Computed values

low-density amorphous InGaZnO₄ (5.53 g/cm³), 10 non-hydroxyl O atoms (those within 4 Å of the defect) at interstitial H (charge -1; as a hydroxyl; nearest metals Zn at 2.4 Å, Ga at 2.4 Å, Ga at 2.5 Å, Ga at 2.6 Å and In at 2.7 Å) by r²SCAN (remark: not checked against measurements; a learned potential made the glass; metals trap two of the electrons, and in HSE06 such forms are almost never as stable as charge +1; includes a lasting rearrangement of the glass; without the cell's charged background, about 0.2 eV higher per unit of positive charge) -> average initial-state O 1s core-level binding energy shift relative to the same atoms in the defect-free structure -0.13 eV